compound; case; method; remark; Wiberg bond order between the central Zn and the leaving Te; IAO partial charge of the central Zn [e]; charge of the departing Te atom in the intrinsic atomic orbital basis [e]
the second transition state in the aqueous cleavage of the Zn-Te bond of Zn(OH)(H2O)2-TeH (a cluster model of ZnTe) by HF; "3 further explicit waters, etchant at 1 mol/L, a path on which the metal first binds the new group; at this point: Zn-Te breaks"; ωB97M-V/SMD//B3LYP-D4; a structure keeps a stray imaginary mode; 0.05; 1.56; -0.79